Simulation summary

[HSE] Ti3AsN2 (P6_3/mmc), in the Ti3AuN2 lattice: calculated E_gap = 0.00 eV
[HSE] In2Ga4AlP7 (Imm2), +2% uniaxial strain along [100]: calculated E_g (direct) = 1.862 eV
[GGA-PBEsol] Si2GeSn (Pmm2): cell volume per atom = 23.8 Å³ per atom
[HSE] In2AlRhMg2 (C2/m): formation energy per atom = -0.31 eV/atom
[DFT-LDA] CdNaRbO2 (C2/m): formation energy per atom = -1.29 eV/atom
[GGA-PBEsol] Cd3Mg2S5 (R-3m): formation energy per atom = -0.93 eV/atom
[HSEsol+SOC] barium azide (BaN6) (P2_1/m): cell volume per atom = 15.7 Å³ per atom
[r²SCAN] BiAu2Sr2Sb (P-4m2): mass density = 8.443 g/cm³, mean nearest-neighbor separation = 3.054 Å, average nearest-neighbor distance around Bi (CN = 4) = 3.091 Å, average nearest-neighbor distance around Sb (CN = 4) = 3.036 Å
[GGA-PBEsol] Ru2HfZr (Fm-3m): electron-phonon coupling strength λ = 0.148, electronic mean free path at T = 300 K = 35.51 nm
[OFR2] GaAgHf4N2 (P-6m2): electronic DOS in a window of about ±0.2 eV centered on the Fermi energy = 0.387 states/eV per atom
[DFT-LDA] NbWIrCu (Pmm2) (remark: doubtful: it includes the strain energy of another functional's geometry): formation energy per atom = -0.10 eV/atom
[MS2] MoAs (P-6m2), on the lattice of MoP: electronic DOS in a window of about ±0.2 eV centered on the Fermi energy = 0.380 states/eV per atom, ⟨v_F⟩ = 6.176 10⁵ m/s